DFT results

formula & system & theory & on-site force constant (stiffest axis, with all other atoms held) [eV/Å²] & on-site force constant (middle axis, with all other atoms held) [eV/Å²] & on-site force constant (softest axis, with all other atoms held) [eV/Å²] \\
\hline
4H-silicon carbide & boron–boron complex (B_Si–B_C), 4H polytype, charge -1, Cs symmetry, atom: the defect's B nearest to Si, with 3 Si and 1 B as neighbours & r²SCAN & 24.6 & 24.0 & 11.7 \\